Simulation summary

Ba₄SiGe [R3̄m, no. 166], (112̄0) face, 5.5 Å film / PBEsol / ionization potential: 2.28 eV
Ga₅Sc₄Ca [P4/mmm, no. 123], (101) face, 9.9 Å film / PET-OMat-S (machine-learned potential) / surface energy: 1.10 J/m²
Ti₂Hf₃Se₉Te [P3m1, no. 156] / r2SCAN+SOC / density of states within about 0.4 eV of the Fermi level: 0.215 states/eV per atom
CuAg₃ [P6₃/mmc, no. 194] / LDA (VWN) / density of states within about 0.2 eV of the Fermi level: 0.315 states/eV per atom
Ga₂IrCr [Fm3̄m, no. 225], silicon substitutional on gallium, 1 in 16 / r²SCAN / lattice constant a: 6.079 Å / mean distance from the doped site to its 8 nearest neighbours: 2.568 Å / change in volume per atom: -0.082 %
Ga₂CuPt₄La [R3̄m, no. 166], (112̄0) face, 8.5 Å film / PBEsol / density of states within about 0.2 eV of the Fermi level: 0.549 states/eV per atom
Pd₄TiZrHf₂Ge₈ [I4mm, no. 107] / PBEsol / formation energy: -0.60 eV per atom
Cu₄Y [I4/mmm, no. 139] / r2SCAN-L (remark: doubtful: it includes the strain energy of another functional's geometry) / formation energy: -0.13 eV per atom
HfCoAl2 [P4/mmm] / r2SCAN+rVV10 / density of states within about 0.4 eV of the Fermi level: 0.508 states/eV per atom / spin polarisation near the Fermi level: -14.44 % / largest spin moment on one atom: 0.855 μB
Al₂W₃Ti₃C₄ [P3m1, no. 156], molybdenum substitutional on titanium (site 3 of 3), 16.7% Mo / HSE12+SOC / density of states within about 0.4 eV of the Fermi level: 0.353 states/eV per atom
AlCoCl₆, germanium substitutional on cobalt in a sheet, 1 in 4 / HISS (remark: doubtful: the cells may be in different spin or electronic states, so their differences needn't come from the stated change) / computed widest gap near the Fermi level: 1.224 eV / net spin moment of the cell: 9 μB / largest spin moment on one atom: 3.115 μB
AlIn₅As₂Sb₄ [P1, no. 1], neutral antimony vacancy (site 4 of 4), 36-atom cell, from the pure elements / r²SCAN (remark: doubtful) / formation energy: 3.00 eV
BiIn [P4/nmm, no. 129], rhenium substitutional on indium, 6.25% Re / PBEsol / density of states within about 0.4 eV of the Fermi level: 0.470 states/eV per atom
BeRu₂Cr [Fm3̄m, no. 225] / r²SCAN / volume: 11.7 Å³ per atom
SnZrTe₂S₂, 2D slab / r²SCAN / work function: 5.54 eV
AlGa₅P₅As [P1, no. 1], tellurium substitutional on phosphorus (site 5 of 5), 1 in 10 / r²SCAN / substitution energy: 1.52 eV
Zn₈S₃Se₃Te₂ [P3m1, no. 156], bismuth substitutional on tellurium (site 1 of 2), 1 in 6 / r2SCAN+D3(BJ)-ATM / substitution energy: 1.96 eV
CoTeS₂ [R3̄m, no. 166], phosphorus substitutional on sulfur, 25% P / HSE12s / density of states within about 0.4 eV of the Fermi level: 0.286 states/eV per atom
In₂NiTe₄ [I4̄, no. 82], antimony substitutional on tellurium, 1 in 20 / PBEsol / substitution energy: 0.49 eV
Zn₄Pt₅Zr [P4/mmm, no. 123], neutral zinc vacancy (site 1 of 2), 40-atom cell / r²SCAN / density of states within about 0.4 eV of the Fermi level: 0.359 states/eV per atom
GaZr₂Sb₃ [P4̄m2, no. 115] / PBEsol / density of states within about 0.4 eV of the Fermi level: 0.368 states/eV per atom
Ga₃In₂BAs₆ [Pmm2, no. 25], neutral indium vacancy (site 1 of 2), 24-atom cell, from the pure elements / PBEsol / formation energy: 2.08 eV
Mn₄V₅Ti [P4/mmm, no. 123], (101) face, 11.2 Å film / r²SCAN / density of states within about 0.2 eV of the Fermi level: 0.724 states/eV per atom
Si5C3 [P3m1], neutral Si-on-C antisite (site 2 of 3), 32-atom cell, Si-rich / r2SCAN+rVV10 (remark: doubtful: it includes the strain energy of another functional's geometry) / formation energy: 2.24 eV
Mo3Pd2N [P4132], (001) surface, 5.1 Å film / r2SCAN+SOC / density of states within about 0.2 eV of the Fermi level: 0.972 states/eV per atom
Zn₃Cu₂Sc₂ [C2/m, no. 12], (100) face, 12.5 Å film / r²SCAN / mean distance to the nearest neighbour: 2.512 Å / distance between the film's outermost nuclei: 10.56 Å / shortest distance between two atoms: 2.454 Å
Fe2GaAl [Fm-3m], neutral Fe vacancy, 32-atom cell / PBEsol (remark: doubtful: the cell, or its vacuum, may be too small for this result) / largest spin moment on one atom: 1.891 μB
CuNi₂Ti [Pmmn, no. 59], (001) face, 4.4 Å film / r²SCAN / surface energy: 2.18 J/m²
InAgAu₂ [I4̄m2, no. 119] / PET-OMAD-S (machine-learned potential) / shear modulus (Hill average): 20.86 GPa / Young's modulus (Hill average): 58.95 GPa / elastic constant C11: 137.8 GPa / elastic constant C12: 102.9 GPa / elastic constant C13: 99.27 GPa / elastic constant C33: 140.6 GPa
Al₅GaN₄P₂ [Cm, no. 8], neutral aluminum vacancy (site 3 of 5), 24-atom cell / r²SCAN / largest shift of a host atom: 0.664 Å
HfInAgS₄ [Imma, no. 74], neutral antisite silver on the hafnium sublattice, 56-atom cell, from the pure elements / r²SCAN / formation energy: 6.71 eV
Ca2ZnSn [P4/mmm], neutral Ca vacancy, 32-atom cell / r²SCAN / density of states within about 0.4 eV of the Fermi level: 0.350 states/eV per atom